At the r²SCAN+rVV10 level, aniline adsorbed on amorphous Si3N4 with 4.3 F and 4.3 NH per nm² (not dissociated, surface concentration 0.86E14 cm-2) (remark: one small patch, and a learned potential made the glass; the surface is metastable, as it has a lower form) shows a shortest interfacial N-Si bond, adsorbate N to substrate Si of 2.12 Å, a r_min(H···N), hydrogen bond N–H···N with adsorbate as H donor of 2.04 Å, a largest change in carbon-nitrogen bond length on adsorption of 0.045 Å and a largest change in nitrogen-hydrogen bond length on adsorption of 0.018 Å.

At the DD-r²SCAN level, P on C's site next to vanadium (V, which isn't a vacancy) on Si's site in 4H-SiC [P63mc] (in its lowest form at each charge) (remark: not checked against measurements) shows a relaxation volume ΔV_rel of the +1 charge state, Fermi energy at the valence band edge of 13.4 Å3, a relaxation volume in charge state +1 with the Fermi level at the conduction band minimum of 13.8 Å3, a strain derivative of the defect formation energy, dE_f/dε, for biaxial tension in the (001) plane, q = +1, E_F at the VBM of -514 meV/%, a strain sensitivity of the defect formation energy under [100] uniaxial tensile stress, signed minimum over orientations (q = +1, Fermi level at VBM) of -206 meV/% and a maximum strain derivative of the defect formation energy over orientations, uniaxial tension along [100], charge state +1, Fermi level at the VBM of -203 meV/%.

At the r²SCAN level, a Ga atom (with a share of the trapped electrons; neighbours O at 1.90, 1.92 and 1.93 Å; nearest metal Zn at 2.49 Å; 1.69 Å from the defect) at an O vacancy (charge 0; the missing O was bonded to 2 Ga and 1 Zn; nearest metals Zn at 1.6 Å, Ga at 1.7 Å, Ga at 2.3 Å, Ga at 2.8 Å and Zn at 3.7 Å) in In-Ga-Zn oxide (amorphous, 1:2:1 metal atomic ratio) (remark: such values missed their lab check; a learned potential made the glass) shows a ⁷¹Ga quadrupole coupling C_Q (eQV_zz/h) of -23.2 MHz and a η (EFG) of 0.52.

At the r²SCAN level, an O atom (bonded to 3 In and 1 Ga at 1.90 to 2.39 Å) in amorphous In-Ga oxide (In:Ga = 3:1) (defect-free, quenched sample 8) (remark: such values missed their lab check; a learned potential made the glass) shows a C_Q (e²qQ/h) of ¹⁷O of 2.44 MHz and a η (EFG) of 0.80.

According to r²SCAN ΔSCF on HSE06 geometries, an O atom (bonded to 3 Al at 1.72 to 1.88 Å; 1.8 Å from the defect's centre; 3.2 Å into the amorphous Al2O3 from the interface) at an O vacancy (charge +2; 2.0 Å into the amorphous Al2O3 from the interface) in a stack of amorphous ZrO2 on amorphous Al2O3 (remark: atoms' shifts narrowly missed their lab check; one small model of the interface; includes a wider rearrangement of the stack) has an E_B(O 1s, with defect) − E_B(O 1s, same atom without defect) of 0.96 eV.

According to GGA-PBEsol, a defect pair of rhenium on the molybdenum site and nitrogen on the sulfur site (Re_Mo–N_S) in molybdenite (molybdenum disulfide) [P6₃/mmc, hexagonal] (2H polytype, at the measured lattice, charge 0, Cs symmetry, local vibrational mode: the 2nd highest of 4) has a harmonic frequency ω of 556 cm-1.

At the ωB97X-D3(BJ) level, gaseous PtH(PH2)Cl2(CO)2 shows a dipole moment μ of 2.15 D.

At the PBEsol on HSE06 geometries level, copper on the yttrium site (Cu_Y) in C-type yttrium oxide (charge -1, spin 1/2, on the Y site with 6 O at a mean 2.28 Å, about C1 symmetry, nucleus: Y with 6 O at 2.24 to 2.37 Å, 4.06 Å from the atom with the most spin) shows a ∫(ρ↑ − ρ↓) dV over the atom's Voronoi cell of 0.004 electrons.

According to r²SCAN+rVV10, ZrO₂ (polar orthorhombic, No. 29) doped with Si and Ti on 3.12% and 3.12% of the cation sites respectively (unstressed, one Zr₃₀SiTiO₆₄ special quasi-random structure, single-domain, long axis labelled 1, positive 3 along the polarization relative to the fluorite parent phase) (remark: the polar phase is strongly distorted) has a clamped-ion component C33 of the elastic tensor of 453 GPa.

At the HISS level, Si on Hf's site near the interface of monoclinic HfO2(001) on amorphous SiO2 (5.8 Å into the monoclinic HfO2 from interface 1, at a site bonded to 7 O, Fermi level at the VBM of monoclinic HfO2, against Si and hcp Hf) (remark: one site in one model; includes a wider rearrangement of the stack; a hybrid's energy for a metal is a doubtful reference; not checked against measurements) shows a defect formation energy in charge state +2 of 1.61 eV.

According to PBEsol ΔSCF on HSE06 geometries, an O atom (bonded to 3 Hf at 1.98 to 2.20 Å; 2.8 Å from the defect's centre; 4.6 Å into the amorphous HfO2 from the SiO2/HfO2 interface nearest the channel's upper face) at an O vacancy (charge 0; 3.5 Å into the amorphous HfO2 from the SiO2/HfO2 interface nearest the channel's upper face) in a stack of HfO₂/SiO₂/(001) Si heterostructure (remark: atoms' shifts narrowly missed their lab check; one small model of the interface; a final state kept from drawing electrons into an empty level; includes this model's interface dipole) has an O 1s core-level shift relative to the mean binding energy inside the defect-free amorphous SiO₂ on the channel's upper face of -1.88 eV, an O 1s shift, initial-state part, relative to the mean line inside the defect-free amorphous SiO₂ on the upper face of the channel of -0.39 eV and a relaxation (final-state) component of the O 1s BE shift with respect to the mean line in the undefected amorphous SiO₂ on the channel's upper face of -1.49 eV.

According to HSE06 ΔSCF on r²SCAN+rVV10 geometries, a C atom (bonded to H and 2 C; one of 5 alike) of intact adsorbed aniline on bare amorphous Al2O3 (coverage 0.90 per nm²) (remark: one small patch, and a learned potential made the glass) has an E_B(C 1s) (adsorbate-free surface E_vac = 0, calibrated to one experimental line) of 290.92 eV.

According to RPBE on rescaled r²SCAN geometries, I trapped at a vacancy of Si in RuSi [Pm-3m] (I next to 8 Ru and 6 Si, including the vacancy's formation, I taken from HI with release of H2, removed Si referred to the pure element) (remark: not checked against measurements) has a solution energy E_sol excluding zero-point energy of 6.16 eV and a ZPE-corrected solution energy (ZPE from r2SCAN) of 6.19 eV.

According to r²SCAN ΔSCF on r²SCAN+rVV10 geometries, a C atom (bonded to 3 H and C) of intact adsorbed EtSH on bare, unpassivated (101̄0) GaN (surface concentration Γ = 1.01 nm⁻²) (remark: not checked against measurements; at best metastable, as a reacted form is lower) has an E_b(C 1s) − E_b(1s of C bonded to 3 H and C in gaseous EtSH) of -0.37 eV, an initial-state part of the C 1s shift (relative to C bonded to 3 H and C in gaseous EtSH) of 0.87 eV and a final-state (screening) part of the C 1s shift (relative to C bonded to 3 H and C in gaseous EtSH) of -1.24 eV.

According to ωB97X-D3(BJ), gaseous CrO2(OiPr)2⁻ (doublet, anion of: diisopropoxodioxochromium) has a min. Cr-O distance (centre to ligand) of 1.588 Å, a longest centre–ligand distance r_max(Cr–O) of 1.831 Å, a smallest angle subtended at chromium by two bonded oxygen atoms of 97 ° and a maximum O-Cr-O angle of 118 °.

At the RPBE//r²SCAN+rVV10 level, the removal of one surface atom as In(g) on initially bare InP(110), after adsorbing 16.3 O per nm² (1.47 nm² cell) (remark: not checked against measurements; a rebuilt layer, which a real surface needn't reach; an upper bound) shows a removal energy at the easiest site found, with any ligands taken from the surface of 5.89 eV.